Simulation summary

formula; case; method; remark; result
[HfF3(OH)(H2O)2] = [HfF3(OH)2(H2O)]⁻ + H⁺ in aqueous solution; -; r2SCAN-D4/SMD//B3LYP-D4 with 12 explicit outer waters; "the same calculation in ωB97M-V/SMD missed its lab check; the method's mean absolute error on like measurements is 2.6 log units"; pKa at 25 °C 5.2
the aqueous equilibrium [MoO(O2)2(H2O)2] ⇌ [MoO(O2)2(OH)]⁻ + H2O + H⁺; ligand, in any protonation state: peroxide; r2SCAN-D4/SMD//B3LYP-D4 with no outer waters and a literature proton hydration energy; "the same calculation in ωB97M-V/SMD missed its lab check; the method's mean absolute error on like measurements is 4.0 log units"; pKa at 25 °C -2.4
reaction [Au(OH)2(H2O)2]⁺(aq) ⇌ [Au(OH)3(H2O)](aq) + H⁺(aq); -; ωB97M-V/SMD//B3LYP-D4 with no outer waters and a literature proton hydration energy; "this method missed its lab check; the method's mean absolute error on like measurements is 4.1 log units"; "pKa at 25 °C -3.5; standard Gibbs energy of reaction at 25 °C -19.9 kJ/mol"
the aqueous equilibrium [VOF3(H2O)2] ⇌ [VOF3(OH)(H2O)]⁻ + H⁺; -; r2SCAN-D4/SMD//B3LYP-D4 with no outer waters and a literature proton hydration energy; "the same calculation in ωB97M-V/SMD missed its lab check; the method's mean absolute error on like measurements is 4.0 log units"; pKa at 25 °C -0.1
the aqueous equilibrium C6H6N3⁺ ⇌ C6H5N3 + H⁺; ligand, in any protonation state: benzotriazole; PBE0-D3(BJ)/SMD//B3LYP-D4 with no outer waters and a literature proton hydration energy; "the same calculation in ωB97M-V/SMD missed its lab check; the method's mean absolute error on like measurements is 3.8 log units"; pKa at 25 °C -0.8
ionization of [Ga(HO2)(H2O)5]²⁺ in water to H⁺ and the conjugate base [Ga(HO2)(OH)(H2O)4]⁺; ligand, in any protonation state: peroxide; LC-ωPBE-D3(BJ)/SMD//B3LYP-D4 with no outer waters and a literature proton hydration energy; "the same calculation in ωB97M-V/SMD missed its lab check; the method's mean absolute error on like measurements is 4.1 log units"; pKa at 25 °C 0.9
[Au(OH)3(H2O)] = [Au(OH)4]⁻ + H⁺ in aqueous solution; -; r2SCAN-D4/SMD//B3LYP-D4 with no outer waters and a literature proton hydration energy; "the same calculation in ωB97M-V/SMD missed its lab check; the method's mean absolute error on like measurements is 4.0 log units"; pKa at 25 °C 2.5
the aqueous equilibrium [Cu(C3H4N2)(H2O)2]⁺ ⇌ [Cu(C3H4N2)(OH)] + H2O + H⁺; ligand, in any protonation state: imidazole; r2SCAN-D4/SMD//B3LYP-D4 with 12 explicit outer waters; "the same calculation in ωB97M-V/SMD missed its lab check; the method's mean absolute error on like measurements is 2.6 log units; a structure keeps a stray imaginary mode"; pKa at 25 °C 6.3
[SnF(OH)3(H2O)2] = [SnF(OH)4(H2O)]⁻ + H⁺ in aqueous solution; -; ωB97M-V/C-PCM//B3LYP-D4 with no outer waters and a literature proton hydration energy; the same calculation in ωB97M-V/SMD missed its lab check; pKa at 25 °C 3.6
the aqueous equilibrium [Ga(C6H6O7)(H2O)4]⁺ ⇌ [Ga(C6H5O7)(H2O)3] + H2O + H⁺; ligand, in any protonation state: citrate; PBE0-D3(BJ)/SMD//B3LYP-D4 with 12 explicit outer waters; "the same calculation in ωB97M-V/SMD missed its lab check; the method's mean absolute error on like measurements is 2.2 log units"; pKa at 25 °C 1.9
[Cu(C6H5O2)(H2O)3]⁺ = [Cu(C6H4O2)(H2O)2] + H2O + H⁺ (aqueous); ligand, in any protonation state: catecholate; PBE0-D3(BJ)/SMD//B3LYP-D4 with 12 explicit outer waters; "the same calculation in ωB97M-V/SMD missed its lab check; the method's mean absolute error on like measurements is 2.2 log units; a structure keeps a stray imaginary mode; a ligand is largely a radical, so the oxidation state is only formal"; pKa at 25 °C 4.5
[Cu(C2H3N3)(H2O)2]⁺ = [Cu(C2H3N3)(OH)] + H2O + H⁺ (aqueous); ligand, in any protonation state: 1,2,4-triazole; PBE0-D3(BJ)/SMD//B3LYP-D4 with no outer waters and a literature proton hydration energy; "the same calculation in ωB97M-V/SMD missed its lab check; the method's mean absolute error on like measurements is 4.1 log units"; pKa at 25 °C 7.7
the aqueous equilibrium [Co(C3H4N2)(H2O)5]²⁺ ⇌ [Co(C3H4N2)(OH)(H2O)4]⁺ + H⁺; ligand, in any protonation state: pyrazole; PBE0-D3(BJ)/SMD//B3LYP-D4 with 12 explicit outer waters; "the same calculation in ωB97M-V/SMD missed its lab check; the method's mean absolute error on like measurements is 2.2 log units"; pKa at 25 °C 6.9
[PtCl(OH)3(H2O)2] = [PtCl(OH)4(H2O)]⁻ + H⁺ in aqueous solution; -; PBE0-D3(BJ)/SMD//B3LYP-D4 with no outer waters and a literature proton hydration energy; "the same calculation in ωB97M-V/SMD missed its lab check; the method's mean absolute error on like measurements is 4.1 log units"; pKa at 25 °C 5.4
the aqueous equilibrium [BF2(OH)2]⁻ ⇌ [BOF2(OH)]²⁻ + H⁺; -; LC-ωPBE-D3(BJ)/SMD//B3LYP-D4 with no outer waters and a literature proton hydration energy; "the same calculation in ωB97M-V/SMD missed its lab check; the method's mean absolute error on like measurements is 4.1 log units"; pKa at 25 °C 30.1
reaction [Co(OH)2(H2O)4]⁺(aq) ⇌ [Co(OH)3(H2O)3](aq) + H⁺(aq); -; r2SCAN-D4/SMD//B3LYP-D4 with no outer waters and a literature proton hydration energy; "the same calculation in ωB97M-V/SMD missed its lab check; the method's mean absolute error on like measurements is 4.0 log units"; pKa at 25 °C 5.8
[TaCl2(OH)3(H2O)] = [TaCl2(OH)4]⁻ + H⁺ in aqueous solution; -; LC-ωPBE-D3(BJ)/SMD//B3LYP-D4 with no outer waters and a literature proton hydration energy; "the same calculation in ωB97M-V/SMD missed its lab check; the method's mean absolute error on like measurements is 4.1 log units"; pKa at 25 °C 1.6
the aqueous equilibrium [CrCl3(H2O)3] ⇌ [CrCl3(OH)(H2O)2]⁻ + H⁺; -; PBE0-D3(BJ)/SMD//B3LYP-D4 with no outer waters and a literature proton hydration energy; "the same calculation in ωB97M-V/SMD missed its lab check; the method's mean absolute error on like measurements is 4.1 log units"; pKa at 25 °C 7.9
ionization of [CeCl(H2O)7]²⁺ in water to H⁺ and the conjugate base [CeCl(OH)(H2O)6]⁺; -; ωB97M-V/SMD//B3LYP-D4 with 12 explicit outer waters; "this method missed its lab check; the method's mean absolute error on like measurements is 1.6 log units"; "pKa at 25 °C 10.5; standard Gibbs energy of reaction at 25 °C 60.0 kJ/mol"
[Mn(NH3)(H2O)5]3+ = [Mn(NH3)(OH)(H2O)4]2+ + H+ (aqueous); -; r2SCAN-D4/SMD//B3LYP-D4 with no outer waters and a literature proton hydration energy; "the same calculation in ωB97M-V/SMD missed its lab check; the method's mean absolute error on like measurements is 4.0 log units"; pKa at 25 °C -8.9
the aqueous equilibrium [Zr(OH)3(H2O)3]⁺ ⇌ [Zr(OH)4(H2O)2] + H⁺; -; ωB97M-V/SMD//B3LYP-D4 with 12 explicit outer waters; "this method missed its lab check; the method's mean absolute error on like measurements is 1.6 log units"; "pKa at 25 °C 5.9; standard Gibbs energy of reaction at 25 °C 33.7 kJ/mol"
reaction [VO(H3SiO4)(OH)(H2O)3]⁺ ⇌ [VO(H3SiO4)(OH)2] + 2 H2O + H⁺ in aqueous solution; ligand, in any protonation state: silicate; PBE0-D3(BJ)/SMD//B3LYP-D4 with 12 explicit outer waters; "the same calculation in ωB97M-V/SMD missed its lab check; the method's mean absolute error on like measurements is 2.2 log units"; pKa at 25 °C -9.6
[Cr(NH3)3(H2O)3]3+ = [Cr(NH3)3(OH)(H2O)2]2+ + H+ (aqueous); -; ωB97M-V/C-PCM//B3LYP-D4 with no outer waters and a literature proton hydration energy; the same calculation in ωB97M-V/SMD missed its lab check; pKa at 25 °C -7.2
ionization of the monoanion [Sn(OH)5(H2O)]⁻ to the dianion [Sn(OH)6]²⁻ and H⁺ in aqueous media; -; ωB97M-V/SMD//B3LYP-D4 with no outer waters and a literature proton hydration energy; "this method missed its lab check; the method's mean absolute error on like measurements is 4.1 log units"; "pKa at 25 °C 10.2; standard Gibbs energy of reaction at 25 °C 58.1 kJ/mol"